Simulation summary

bare Al(111) surface, surface Al atom (bonded to 6 Al, and to Cl and Mo of the adsorbate; 0.4 Å above the adsorbate-free surface's top heavy atom) beside intact adsorbed MoO2Cl2, surface coverage 0.91 nm⁻²
functional: r²SCAN ΔSCF on r²SCAN+rVV10 geometries
remark: its lab check passed, but had no case like this; partly dissociated, with a bond stretched by over 18%; at best metastable, as a reacted form is lower
Al 2p3/2 XPS peak position on a Fermi-referenced binding-energy scale calibrated with one measured line: 73.12 eV
ΔBE(Al 2p3/2) vs. the substrate peak: 0.47 eV
Al 2p3/2 initial-state shift vs. the substrate line: 0.47 eV
relaxation contribution to the Al 2p3/2 chemical shift with respect to the substrate peak: 0.00 eV

gaseous GaBr3(thf), name: tribromo(tetrahydrofuran)gallium
functional: ωB97X-D3(BJ)
vibrational zero-point energy: 3.356 eV